ordered Hg₀.₇₅Zn₀.₂₅Te [I-42m, no. 121], (100) facet, slab thickness = 16.0 Å by PBEsol -> specific surface energy 0.43 J/m²
Ta₃W₂N₅ [Amm2, no. 38], Ta_W⁰ center (site 1 of 2), 50-atom cell, chemical potentials of the pure elements by PBEsol -> defect formation enthalpy ΔHf -2.14 eV
zirconium monotelluride (ZrTe), (110) slab, ~10 Å thick, outermost Te replaced by S by HISS -> calculated energy gap 0.00 eV
LaCuO₃ [P2₁/c, no. 14], (100) facet, slab thickness = 12.8 Å by HISS (remark: doubtful: it includes the strain energy of another functional's geometry) -> specific surface energy 0.75 J/m²
TiTaMoAl [P4mm], Hf substituting for Ta, 1 in 8 by HSE06 (remark: doubtful: it includes the strain energy of another functional's geometry) -> ΔE_sub 0.13 eV
MgPd4Zn2Ga [P4/mmm], neutral Zn vacancy (next to 4 Ga and 8 Pd), 32-atom cell, from the pure elements by PBEsol -> defect formation enthalpy ΔHf 1.20 eV
Mn2CoAl3 [P4/mmm], Sn substituting for Al (12-fold site), 1 in 12 by PBEsol -> ΔE_sub 0.98 eV
Y₄ScS₅ [I4/mmm, no. 139] by LDA -> mean density of states in a window of roughly ±0.4 eV centred on EF 0.484 states/eV per atom